DFT results

Compound & Space group & Theory & Theoretical lowest direct bandgap [eV] \\
\hline
CaSe2 & I4/mcm & revTPSS & 1.826 \\
InGaSSe & C2/m & DD-r2SCANH & 2.479 \\